First-principles data

According to r2SCAN+rVV10, InAsF<sub>6</sub>(10-11) surface (R-3) (remark: perhaps lowered by a distortion) has a γ<sub>surf</sub> of 0.7 J m⁻².
At the r2SCAN+U level, CuV<sub>2</sub>O<sub>6</sub> (copper metavanadate) (P-1) shows a ΔE<sub>f</sub> of -2.0 eV atom⁻¹.
At the DFT-r2SCAN level, Sr<sub>4</sub>SbAsO (I4mm) shows a net magnetization of 0.0 μ_B/atom.
At the DFT-r2SCAN level, Ca2CdAs2 (Cmc21) shows a net magnetization of 0.0 μ_B/atom.
At the DFT-r2SCAN level, SrCaTi<sub>2</sub>O<sub>6</sub>(101) surface (Cmcm) shows an ionization energy of 6.6 eV.
According to DFT-HSE06, ZnSiAsP (I212121) has a calculated lowest direct bandgap of 1.89 eV, a ρ<sub>calc</sub> of 4.07 g/cm³ and a ΔE vs. competing phases of 8 meV/atom.
According to DFT-r2SCAN, MgHgSe<sub>2</sub> (Pmn2<sub>1</sub>) has an ion-clamped dielectric constant (r²SCAN) of 6.76.
According to DFT-r2SCAN, LaAg<sub>3</sub>S<sub>3</sub> (R-3) has an incompressibility of 59 GPa.
According to DFT-r2SCAN, ZnInGaO4 (R3m) has a ρ<sub>calc</sub> of 6.40 g/cm³, a ΔE vs. competing phases of 22 meV/atom and an E<sub>coh</sub> of 4.46 eV atom⁻¹. When ZnInGaO4 (R-3m) is measured, the density is 6.1 g/cm³ (single crystal, epitaxial film, X-ray reflectivity).
At the Ziman's formula (on r2SCAN's electron-phonon coupling, with PBEsol's spin-orbit correction) level, B2 IrAl shows a d ln ρ<sub>e</sub>-ph/dT at room temperature (r2SCAN, SOC-corrected where applicable) of 0.381 % per K.
According to DFT-r2SCAN, B3 beryllium sulfide has a κ<sub>L</sub> along the highest-κ direction at room temperature (r2SCAN, BTE) of 150.06 W/m·K.
At the Boltzmann equation in the hybrid HSE06, with Mg's mass set to 112.4 level, MgCN<sub>2</sub> (magnesium cyanamide) (R-3m) (temperature: 300, grain: 20, mass of: Mg, mass: 112.4) shows an off-diagonal share of the phonon thermal conductivity at room temperature in an HSE06 BTE calculation with the mass of one atomic species changed of 1.91 %, a Γ<sub>4ph</sub>/Γ<sub>total</sub> of heat-carrying modes (300 K, BTE, HSE06, modified mass for one element) of 18.2 %, a 50% heat accumulation mean free path Λ<sub>50</sub> at room temperature from the Boltzmann transport equation (HSE06, mass substitution on one element) of 48.1 nm, a κ<sub>lat</sub>(300 K) along the a axis from the BTE with HSE06 force constants and mass substitution on one element of 8.00 W/m·K, a lattice thermal conductivity along the b axis at room temperature from the Boltzmann transport equation in HSE06 with the atomic mass of one element changed of 8.00 W/m·K and a c-axis lattice thermal conductivity κ<sub>l</sub> at room temperature from Boltzmann transport with the HSE06 hybrid functional and a modified mass for one element of 14.29 W/m·K.
At the r2SCAN's bands fitted to HSE06's (with spin-orbit coupling) level, BiSbTe3 (R3m) shows a bandgap of the input band structure (HSE06 with SOC) of 0.07 eV.
According to r2SCANh, of the electrons alone, at long wavelengths, MgCdSe2 (P-4m2) has a n<sub>max</sub> − n<sub>min</sub> of 0.012 and a refractive index (RI) of 2.233.
According to r2SCAN+rVV10, for the best-conducting or the mean polarisation, SrLaTe<sub>2</sub> (R-3m) (remark: above a zero of ε1 at 1.31 eV that is too damped to count) has a lowest plasmon excitation energy (polarization-averaged or polarized along the best-conducting direction) of 10.20 eV.
At the r2SCAN0 level, double perovskite barium zinc tungstate shows an ion-clamped dielectric constant of 4.13, a min ω<sub>opt</sub>(Γ) of 125 1/cm and a max. Gamma-point phonon frequency (incl. LO/TO splitting) of 856 1/cm.